Computed values

Within DFT (r2SCAN), a Fe$_\text{Ga}$-Si$_\text{Ga}$ pair in gallium mononitride (GaN) (C1 geometry, q = 0) is found to have a ⟨d(Si–N)⟩ over 4 N neighbors of the defect Si of 1.775 Å and a net μ$_{spin}$ of 4 μ_B.